According to r2SCAN meta-GGA, ilmenite-type GeMnO<sub>3</sub> (remark: without LO-TO splitting) has a highest phonon wavenumber at q = 0 (without LO–TO splitting) of 692 1/cm.

At the r2SCAN+D3(BJ)-ATM level, AgLaOSe (P4/nmm, no. 129) (uniaxially strained by +2% along [001], zero transverse strain) (remark: without LO-TO splitting) shows a highest phonon wavenumber at q = 0 (without LO–TO splitting) of 438 1/cm.

At the PET-OMat-S (machine-learned potential) level, AsO<sub>4</sub>Ru (I4<sub>1</sub>md, no. 109) (remark: without LO-TO splitting) shows a highest phonon wavenumber at q = 0 (without LO–TO splitting) of 721 1/cm.

According to HSE06 hybrid DFT, AlBSb<sub>2</sub> (P-4m2, no. 115) (remark: without LO-TO splitting) has a highest phonon wavenumber at q = 0 (without LO–TO splitting) of 552 1/cm.

At the DFT (PBEsol) level, BeS<sub>2</sub>Se<sub>2</sub>Zn<sub>3</sub> (R3m, no. 160) (remark: without LO-TO splitting) shows a highest phonon wavenumber at q = 0 (without LO–TO splitting) of 582 1/cm.

At the rVV10 level, Si<sub>4</sub>Ta<sub>3</sub>Te<sub>4</sub>Zr (I4mm, no. 107) (biaxial ε<sub>∥</sub> = -1.2%, (001) plane) (remark: without LO-TO splitting) shows a highest phonon wavenumber at q = 0 (without LO–TO splitting) of 422 1/cm.

At the DFT (PBEsol) level, MgAl2HfO6 (R3) (remark: without LO-TO splitting) shows a highest phonon wavenumber at q = 0 (without LO–TO splitting) of 699 1/cm.

At the DFT (PBEsol) level, CaPb<sub>2</sub>SnTe<sub>4</sub> (P2/m, no. 10) (remark: without LO-TO splitting) shows a highest phonon wavenumber at q = 0 (without LO–TO splitting) of 170 1/cm.

At the DFT (PBEsol) level, AlPTeSe3 (P1) (remark: without LO-TO splitting) shows a highest phonon wavenumber at q = 0 (without LO–TO splitting) of 404 1/cm.

At the r2SCAN+D3(BJ) level, N<sub>2</sub>O<sub>2</sub>Pt (R-3m, no. 166) (biaxial ε<sub>∥</sub> = +4.5%, (0001) plane) (remark: without LO-TO splitting) shows a highest phonon wavenumber at q = 0 (without LO–TO splitting) of 2497 1/cm.

According to rVV10, ordered NiTe<sub>0.25</sub>S<sub>0.75</sub> (Pm, no. 6) (uniaxially strained by +1.5% along [100], zero transverse strain) (remark: without LO-TO splitting) has a highest phonon wavenumber at q = 0 (without LO–TO splitting) of 334 1/cm.

According to r2SCAN meta-GGA, GeN<sub>2</sub>Sr (I-42d, no. 122) (remark: without LO-TO splitting) has a highest phonon wavenumber at q = 0 (without LO–TO splitting) of 782 1/cm.

At the PET-MAD-S 1.6 (machine-learned potential) level, Pt<sub>2</sub>SnSrTi (I-4m2, no. 119) (remark: without LO-TO splitting) shows a highest phonon wavenumber at q = 0 (without LO–TO splitting) of 221 1/cm.

According to PET-OMAD-S (machine-learned potential), Ag<sub>2</sub>BaSn<sub>2</sub> (I4/mmm, no. 139) (biaxial ε<sub>∥</sub> = +0.75%, (100) plane) (remark: without LO-TO splitting) has a highest phonon wavenumber at q = 0 (without LO–TO splitting) of 154 1/cm.

According to vdW-DF3-opt1, ordered Cs<sub>1.5</sub>Rb<sub>0.5</sub>Te (P-4m2, no. 115) (biaxial ε<sub>∥</sub> = +1.5%, (001) plane) (remark: without LO-TO splitting) has a highest phonon wavenumber at q = 0 (without LO–TO splitting) of 83 1/cm.

At the DFT (PBEsol) level, AuGa<sub>3</sub>Ni<sub>4</sub> (P4/mmm, no. 123) (remark: without LO-TO splitting) shows a highest phonon wavenumber at q = 0 (without LO–TO splitting) of 266 1/cm.